Simulation summary

| compound | case | functional | IP [eV] |
|---|---|---|---|
| CdI2-type MgCl2 | 2D form, number of layers: 2 | rSCAN | 8.61 |
| rock-salt LiCl(110) surface | thickness t = 19.7 Å | LAK | 7.15 |